Within r²SCAN on r²SCAN+rVV10 geometries, a surface Y atom (bonded to 5 O, and to Cl of the adsorbate; 1.2 Å below the adsorbate-free surface's top heavy atom) beside reacted HfCl4 (split into Cl3Hf (on O and Y) and Cl (on Y)) on bixbyite-phase Y<sub>2</sub>O<sub>3</sub>(111) after hydroxylation, with 3.1 OH/nm² in bridging positions (surface coverage 0.52 nm⁻²) (remark: other products may be lower) is found to have a Bader charge of Y (ground state) of 2.16 e and a Bader charge of Y (with the core hole, counting its charge) of 2.46 e.
F on O's site next to Y on Zr's site in monoclinic ZrO2 (P21/c) (charge 0, on the O site with 3 Zr at 2.05 to 2.16 Å, atom: Y with 6 O at 2.16 to 2.34 Å and 1 F at 2.24 Å, part of the defect) was studied in r2SCAN meta-GGA, where its Bader charge of Y (ground state) equals 2.25 e.